Computed values

formula & case & method & remark & κ$_⊥$ (static, perpendicular to c, fixed strain) & clamped static relative permittivity along the c axis \\
\hline
Na-substituted wurtzite ZnO, 8.33% on cation sites, with 4.17% of O sites vacant to compensate & fully relaxed Zn$_{44}$Na$_4$O$_{46}$ supercell, one special quasi-random structure & HSE06 & not checked against measurements & 7.86 & 8.61 \\
(Ca, Ge)-codoped w-GaN with Ca on 12.5% and Ge on 12.5% of cation sites & fully relaxed Ga$_{36}$Ca$_6$Ge$_6$N$_{48}$ supercell, one special quasi-random structure & LDA & not checked against measurements & 10.67 & 11.46 \\
wurtzite ZnO:Ce with 4.17% cation-site substitution and 4.17% of cation sites vacant for charge compensation & fully relaxed Zn$_{44}$Ce$_2$O$_{48}$ supercell, one special quasi-random structure & LDA & not checked against measurements & 10.72 & 11.37 \\
wurtzite Zn$_{0.67}$Mg$_{0.33}$O:In with 4.17% cation-site substitution and 2.08% of cation sites vacant for charge compensation & fully relaxed Zn$_{29}$Mg$_{16}$In$_2$O$_{48}$ supercell, one special quasi-random structure & r²SCAN & not checked against measurements & 7.41 & 9.86 \\
wurtzite ZnO doped with 8.33% Co on the cation sites & fully relaxed Zn$_{44}$Co$_4$O$_{48}$ supercell, one special quasi-random structure & HSE06 & not checked against measurements & 8.09 & 8.99 \\
(Ca, Sn)-codoped w-GaN with Ca on 4.17% and Sn on 4.17% of cation sites & fully relaxed Ga$_{44}$Ca$_2$Sn$_2$N$_{48}$ supercell, one special quasi-random structure & LDA & not checked against measurements & 10.08 & 11.19 \\
(Be, Zr)-codoped w-GaN with Be on 25% and Zr on 25% of cation sites & fully relaxed Ga$_{24}$Be$_{12}$Zr$_{12}$N$_{48}$ supercell, one special quasi-random structure & LDA & not checked against measurements & 12.88 & 19.81 \\